DFT results

rev-vdW-DF2 predicts that the band of the bend of OH bonded to Hf and Si (the lower in wavenumber of 2 such; one mode per cell) at the reacting site before the step Hf-O-H* + SiH(NMe2)3 → Hf-O-SiH(NMe2)2* + HNMe2 (earlier: HfCl4 binds at O-H and loses Cl as HCl, then H2O replaces the grafted group's Cl with OH, releasing HCl (three times)) on hydroxylated (101) face of α-cristobalite SiO2 with 4.9 OH nm⁻² present as single silanols (1.6 nm² cell) (remark: such values missed their lab check in r2SCAN+rVV10; less sure, as it couples to atoms that were held) has an ω_harm of 499 1/cm.